{"compound": "otherwise clean, siloxane-terminated (0001) surface of α-quartz SiO2 at an adsorbed HBr coverage of 2.8 nm⁻²", "system": "reaction HBr(g) → HBr(surface, split or whole), 1.44 nm² cell", "method": "rev-vdW-DF2//r2SCAN+rVV10", "remark": "not checked against measurements; a rebuilt layer, which a real surface needn't reach", "mean reaction energy (from zero up to this coverage) [eV]": -0.69, "mean reaction energy (from 1.4 per nm² up to this coverage) [eV]": -0.62}
{"compound": "a shorted capacitor of tetragonal (P4mm) BaTiO3 (001) between Pt(001) electrodes", "system": "17 cation planes thick, ending in TiO2, fcc Pt strained to fit the film, abrupt single-domain model, with Al in place of all the outermost cations at its top interface, polarized toward the top interface", "method": "r2SCAN+rVV10", "remark": "the same calculation in HSE06 missed its lab check; carriers spilled into the film in r2SCAN+rVV10, so barriers and fields reflect a pinned band edge, not the interface", "electron barrier (interface that the polarization points away from) [eV]": 0.34, "electron barrier (interface that the polarization points toward) [eV]": -0.24, "hole barrier (interface that the polarization points away from) [eV]": 1.87, "hole barrier (interface that the polarization points toward) [eV]": 2.45}
{"compound": "monoclinic HfO2(010) between Mo(110) electrodes", "system": "O atom (bonded to 3 Hf at 2.06 to 2.08 Å; 2.5 Å from the defect's centre; 3.5 Å into the monoclinic HfO2(010) from the electrode's outer plane) at an O vacancy (4.0 Å into the monoclinic HfO2(010) from the electrode's outer plane) in a stack", "method": "r²SCAN", "remark": "one small model of the interface", "Bader charge of O (ground state) [e]": -1.36, "gain of electrons on the atom with a core hole (in the bands within about 1 eV of the Fermi level)": 0.00}
{"compound": "first intermediate in the aqueous cleavage of the Si-O bond of Si(C(CH3)3)(OH)2-OSiH3 (a cluster model of a low-k film or a silane's monolayer) by H3PO4", "system": "3 further explicit waters, etchant at 1 mol/L, associative path; at this point: adduct", "method": "B3LYP-D4/C-PCM", "Si-O distance (bond to the leaving group) [Å]": 1.654}
{"compound": "amorphous indium-zinc oxide (2:1 In:Zn)", "system": "In atom (bonded to 6 O; 3.15 Å from the defect) at an O vacancy (charge +2; the missing O was bonded to 2 In and 2 Zn; nearest metals Zn at 2.1 Å, In at 2.4 Å, Zn at 2.5 Å, In at 2.7 Å and In at 3.2 Å)", "method": "LAK on r2SCAN geometries", "remark": "such values missed their lab check, which had only other elements; a learned potential made the glass", "quadrupole coupling C_Q of ¹¹⁵In [MHz]": -207}
{"compound": "AlH(CH3)2 on Al/Rh-terminated RhAl(110) with 5.9 preadsorbed Cl atoms/nm²", "system": "1.01 nm² cell", "method": "RPBE//rev-vdW-DF2", "remark": "the same calculation in rev-vdW-DF2 missed its lab check on clean surfaces; a bond is so stretched that an adsorbate may be little more than its pieces; the layer rearranges into a higher form than its reference, and a lower one may exist; it may split as it lands", "adsorption energy (negative if bound) [eV]": -0.97, "change in adsorption energy from the clean surface (positive if weaker) [eV]": 0.72}
{"compound": "interstitial O near the interface of amorphous HfO2 on amorphous InGa3Zn2O8", "system": "0.1 Å into the amorphous HfO2 from interface 2, bonded to 1 Hf + 2 O at charge +2, bonded to 2 Hf + 1 In at charge -2", "method": "HISS", "remark": "one site in one model; shallow levels aren't counted", "stable charge with the Fermi level at the VBM of amorphous InGa3Zn2O8 [e]": 2, "stable charge with the Fermi level at the CBM of amorphous InGa3Zn2O8 [e]": -2}
{"compound": "polar orthorhombic (Pca21) Hf0.5Zr0.5O2 with Ca on 3.12% of the cation sites and W on 3.12% of the cation sites", "system": "stress-free, one quasi-random Hf15Zr15CaWO64 cell, uniform polarization reversal through the tetragonal structure", "method": "r2SCAN+rVV10", "volume per cation site (at the transition state) [Å³]": 33.82, "computed band gap (at the transition state) [eV]": 3.25}
{"compound": "4H-silicon carbide", "space_group": "P63mc", "system": "Mg(Si)-P(Si) pair, 4H polytype, charge +1, spin 1, on the quasi-cubic site of Si and the quasi-cubic site of Si, about C1 symmetry, nucleus: P with 4 C at 1.75 to 1.83 Å, part of the defect, 3.79 Å from the atom with the most spin", "method": "HSE06", "remark": "the isotropic part lacks core polarization", "isotropic ³¹P hyperfine coupling a [MHz]": -3.76, "axial ³¹P hyperfine coupling b (A∥ = a + 2b) [MHz]": 0.41}
{"compound": "single Ar atom inserted into amorphous Ru50Ta50", "system": "in one cell, at the most stable site, with nearby atoms Ta 2.47, Ta 2.49, Ru 2.60, Ta 2.70, Ta 3.08 Å away, without zero-point energy", "method": "r²SCAN", "remark": "not checked against measurements; a learned potential made the glass", "solution energy at the most stable site (per atom, from Ar gas) [eV]": 6.33}
{"compound": "antipolar orthorhombic (Pbca) HfO2 with Be on 3.12% of the cation sites and compensating vacancies on 1.56% of the O sites", "system": "clamped to the polar phase's (111) plane at -2% biaxial strain, in its own lowest orientation, one quasi-random Hf31BeO63 cell", "method": "LDA", "remark": "not checked against measurements", "shortest edge of the pseudocubic cell [Å]": 4.928, "middle edge of the pseudocubic cell [Å]": 4.953, "longest edge of the pseudocubic cell [Å]": 5.137}
{"compound": "gas-phase ion-pair formation e⁻ + Ge(NHMe)(NEtMe) → Ge(NHMe)⁻ + NEtMe⁺ (rearranged) + e⁻", "method": "CCSD(T)//ωB97X-D3(BJ)", "remark": "not checked against measurements; a ground state's spin is unsure", "thermochemical threshold energy at 0 K [eV]": 8.09}